Calculated properties

PBE+U predicts that RbNaVO$_3$ (Cmcm) has a net magnetic moment μ of 0.17 μB per atom.
MS2 gives InAlPAs (Pmm2) (+2% uniaxial strain along [100]) a hole effective mass (harmonic mean over directions) of 0.228 mₑ.
SevenNet-l3i5 (machine-learned potential) gives PbSnO$_2$S (I4mm) a lowest zone-center optical phonon frequency (negative if imaginary) of -129.6 cm-1.
PET-OMAD-S (machine-learned potential) predicts that TaP (I4$_1$md) (-2.4% uniaxial strain parallel to [100]) has a lowest zone-center optical phonon frequency (negative if imaginary) of 133.5 cm-1.
DFT-PBE predicts that TaMo$_2$CrN$_4$ (P3m1) (at p = 9 GPa) (remark: doubtful) has a density of states N(E) averaged over approximately E$_F$ ± 0.2 eV of 0.383 states/eV per atom.
DFT (r2SCAN) predicts that ZrRuSi$_2$ (Pmc2$_1$) has a density of states N(E) averaged over approximately E$_F$ ± 0.2 eV of 0.433 states/eV per atom.
PET-OMAD-S (machine-learned potential) gives Sr$_2$Pd$_5$Cd$_5$ (P$\bar{6}$m2) (+2.4% equibiaxial strain in (0001), other strain components zero) an E$_{strain}$ of 11.71 meV/atom and an average in-plane normal stress (+ tensile, − compressive) of 3.531 GPa.
RPBE gives Ru2AsSi (Fm-3m) (remark: doubtful) a density of states N(E) averaged over approximately E$_F$ ± 0.2 eV of 0.601 states/eV per atom and an average band velocity magnitude at E$_F$ of 4.765 10⁵ m/s.
RPBE gives Fe$_6$GeSi (P4/mmm) a density of states N(E) averaged over approximately E$_F$ ± 0.2 eV of 0.718 states/eV per atom, a spin polarization near E$_F$ of -58.88 % and a largest on-site spin moment of 2.190 μB.
DFT (r2SCAN) predicts that a 2D sheet of InGaS$_2$ (at the lattice parameters of InGaSe$_2$) has an average nearest-neighbor distance ⟨d$_{NN}$⟩ of 2.483 Å, a thickness t measured between outermost atomic centres of 4.727 Å and an avg. NN distance at the S site (3 neighbors) of 2.483 Å.
In experiments on unstrained SiO2 (phase not stated), the band gap is 9.0 eV (indirect). hybrid DFT (HSE06) gives SiO$_2$ (P6$_2$22) (+1.5% uniaxial strain parallel to [1$\bar{1}$00]) a calculated energy gap of 7.48 eV.
MACE-MPA-0 (machine-learned potential) predicts that SnSiO4 (C2) (+1.5% uniaxial strain along [010]) has an E$_{strain}$ of 0.498 meV/atom and a uniaxial tensile stress (negative in compression) of 0.583 GPa.